Calculated properties

La2PbO (P4/nmm)
functional: HSE06 hybrid DFT
remark: without scattering by electrons; metallic, and in good metals electrons carry most of the heat; the lattice part leaves out scattering by electrons, so may be too high
HSE06 lattice thermal conductivity in the a direction at room temperature from the phonon BTE: 7.08 W m-1 K-1
κ<sub>L</sub> along b at room temperature (BTE, HSE06): 7.08 W m-1 K-1
HSE06 κ<sub>ph</sub>(300 K) along the crystallographic c axis from the Peierls–Boltzmann equation: 2.75 W m-1 K-1
HSE06-BTE average κ<sub>lat</sub> at room temperature with no isotope scattering: 5.65 W m-1 K-1
maximum directional lattice thermal conductivity κ<sub>lat</sub> at room temperature (BTE with HSE06 force constants): 7.08 W m-1 K-1